Computed values

At the PET-OMAD-S (machine-learned potential) level, GaAl4As2Bi3 in I-4m2 shows an elastic constant C44 of 33.72 GPa, a Poisson's ratio (Hill average) of 0.286, a longitudinal speed of sound in a polycrystal of 3.788 km/s, a transverse speed of sound in a polycrystal of 2.074 km/s and an elastic Debye temperature of 226.7 K. At the hybrid DFT (HSE06) level, 3C-SiC (+1.5% [110]/[001] shear strain) shows a calculated band gap of 2.29 eV. When unstrained SiC (3C, F-43m) is measured, the band gap is 2.39 eV. At the DD-RSH-CAM+SOC level, YAgS₂ in P2/m shows a calculated band gap of 3.43 eV. At the DFT (r2SCAN) level, Cs₂LiOCl in P4/mmm shows a calculated smallest direct gap of 2.674 eV. At the DFT (PBEsol) level, Cu3Si4 in I4/mmm shows a density of states within about 0.2 eV of the Fermi level of 0.382 states/eV per atom. At the MACE-MPA-0 (machine-learned potential) level, LaCu₂Al₃ in P6/mmm shows a bulk modulus of 86 GPa. According to optB88-vdW, rock-salt YN (under uniaxial strain of +3% in the [001] direction) has an energy relative to the unstrained cell of 10.74 meV/atom and a uniaxial stress, positive in tension of 7.567 GPa. At the MACE-MPA-0 (machine-learned potential) level, MgGa₂Se₄ in Fd-3m shows a lowest optical phonon at the zone centre (negative if imaginary) of 42.35 cm⁻¹. According to DFT (r2SCAN), In5GaAs3P3 in P3m1 has an electron effective mass of 0.04 electron masses. At the DFT (LDA) level, BaSrAg2Se3 in Cm (remark: doubtful: it includes the strain energy of another functional's geometry) shows an energy of mixing from Ba2Ag2Se3 and Sr2Ag2Se3 in the C2/m structure of 8.261 meV/atom. At the r2SCAN+SOC level, W₃Mo₃Al₂C₄ in P-3m1 shows a formation energy of 0.04 eV per atom. At the DFT (r2SCAN) level, CsAgPo in P4/nmm ((001) plane strained biaxially by +3%, remaining dimensions unchanged) (remark: without LO-TO splitting) shows a highest zone-center phonon of 78 cm⁻¹. According to PET-OMAD-S (machine-learned potential), Al₆NP₄As in P3m1 has a bulk modulus of 87 GPa. At the PBEsol+D3(BJ) level, chalcopyrite GaAlAs2 in I-42d shows a calculated band gap of 1.21 eV. At the MACE-MPA-0 (machine-learned potential) level, YCoAl5 in P4/mmm (+2% uniaxial strain along [100]) shows an energy relative to the unstrained cell of 3.835 meV/atom and a uniaxial stress, positive in tension of 3.550 GPa. According to PET-MAD-S 1.6 (machine-learned potential), NbVB₈ in C2/m has a transverse speed of sound in a polycrystal of 7.311 km/s and an elastic Debye temperature of 1176 K. At the PET-OMat-S (machine-learned potential) level, AgCuTlInS₄ in I-4 (constrained to the AgCuTlInSe₄ lattice) shows a lowest optical phonon at the zone centre (negative if imaginary) of 35.21 cm⁻¹. At the hybrid DFT (HSE06) level, Hf₂GaGe₃ in R-3m shows a density of states within about 0.2 eV of the Fermi level of 0.515 states/eV per atom. According to WC, Sc6InN7 in Immm has a calculated smallest direct gap of 0.429 eV. At the DFT (LDA) level, Sn₂SiGeSe₈ in P-1 shows a shear modulus (Hill average) of 20.26 GPa, a Young's modulus (Hill average) of 51.51 GPa, a highest zone-centre vibration of the computed cell of 353.6 cm⁻¹ and a Poisson's ratio (Hill average) of 0.272. According to DFT (r2SCAN), Ta₃Ni in Pm-3n (constrained to the V₃Ni lattice) has a calculated band gap of 0.00 eV. At the PET-MAD-S 1.6 (machine-learned potential) level, BaSrAuAs in F-43m (remark: without LO-TO splitting) shows a highest zone-center phonon of 112 cm⁻¹. At the GW (G0W0 from r2SCAN) level, MgIn2SnN4 in I-42m shows a calculated band gap of 1.18 eV. At the DFT (r2SCAN) level, CdAlSbSe in R3m (-3.6% isotropic strain within the (0001) plane) shows an energy relative to the unstrained cell of 26.38 meV/atom and a mean in-plane stress, positive in tension of -4.117 GPa.